{"compound": "GB diffusion of C in the Σ5 (310)[001] symmetric tilt GB of fcc Cu", "method": "RPBE", "remark": "the same calculation in r2SCAN missed its lab check", "segregation energy from its most stable site in bulk Cu (negative if bound) [eV]": -0.72}
{"compound": "Ge diffusion along the coincident-site Cu(111)/TaN(0001) heterointerface (Ta-terminated, WC-type TaN)", "system": "commensurate 4:3 interface supercell, rotated 30°, TaN strained -0.6%/-0.6%", "method": "DFT (r2SCAN)", "remark": "this method missed its lab check; an idealized interface", "segregation energy from its most stable site in bulk Cu (negative if bound) [eV]": -0.44}
{"compound": "Al diffusion along the coincidence interface of Cu(111) with Ru(0001)", "system": "matched at 13:12 surface cells, rotated by 16.1°, Ru strained by -2.7% and -2.7%", "method": "DFT (PBEsol)", "remark": "the same calculation in r2SCAN missed its lab check; an idealized interface", "segregation energy from its most stable site in bulk Cu (negative if bound) [eV]": -0.34}
{"compound": "Ti diffusion along the coincidence interface of Cu(111) with Ti-terminated TiN(111)", "system": "matched at 4:3 surface cells, rotated by 30°, TiN strained by -2.4% and -2.4%", "method": "DFT (r2SCAN)", "remark": "this method missed its lab check; an idealized interface", "segregation energy from its most stable site in bulk Cu (negative if bound) [eV]": -0.25}
{"compound": "Ta diffusion along the coincidence interface between Cu (111) and the (0001) face of β-Si3N4", "system": "commensurate 9:1 interface supercell, rotated 0°, Si3N4 strained -0.3%/-0.3%", "method": "DFT (PBEsol)", "remark": "the same calculation in r2SCAN missed its lab check; an idealized interface", "segregation energy from its most stable site in bulk Cu (negative if bound) [eV]": -0.56}